Crystal	System	Functional	Remark	Calculated E_gap (counting any defect levels) [eV]
antipolar orthorhombic (Pbca) HfO2 with Sc on 12.5% of the cation sites and compensating vacancies on 3.12% of the O sites	clamped to the polar phase's (001) plane at -2% biaxial strain, in its own lowest orientation, one quasi-random Hf28Sc4O62 cell	HSE06 on r2SCAN+rVV10 geometries	not checked against measurements	5.36